DFT results

formula & symmetry & theory & total magnetic moment per atom [Bohr magnetons per atom] \\
\hline
Cs2Ba3Mn2Mo3O20 & I-4 & r2SCAN & 0.00 \\
Na1 O4 Ti2 & Fd-3m & r2SCAN & 0.11 \\
Ba2 F8 Li1 N1 O1 Th2 & I-4m2 & r2SCAN+rVV10 & 0.00 \\
Ca2 Se3 Sn1 & C2/c & r2SCAN & 0.00 \\
Hf2 O5 Sn1 & Pca2$_1$ & r2SCAN & 0.00 \\
Mo31Rh5Al4 & P4/nmm & r2SCAN & 0.00 \\
Li6Bi7Te14 & P-3m1 & r2SCAN+rVV10 & 0.00 \\
Gd1 H6 Li1 Rb2 & Fm-3m & r2SCAN+rVV10 & 0.00 \\
Ga1 Ge1 Mg1 N3 & P3m1 & r2SCAN & 0.00 \\
C3 Hf2 N1 Nb1 Sc1 & Pmma & r2SCAN & 0.00 \\
Be2 Hg1 Te5 Zn2 & I-4m2 & r2SCAN+rVV10 & 0.00 \\
Mg3 N4 W1 & Pm & r2SCAN & 0.00 \\